DFT results

With rev-vdW-DF2, we obtain for the band of the Hf-Cl stretch of Cl bonded to Hf (one mode per cell) at the reacting site after the step Zr-O-H* + HfCl4 → Zr-O-HfCl3* + HCl (earlier: ZrCl4 binds at O-H and loses Cl as HCl, then H2O replaces the grafted group's Cl with OH, releasing HCl (three times)) on α-cristobalite SiO2(101) with 4.9 single silanols per nm² (1.6 nm² cell) (remark: such values missed their lab check in r2SCAN+rVV10; the product may have lower forms; less sure, as it couples to atoms that were held) a harm. freq. of 319 1/cm.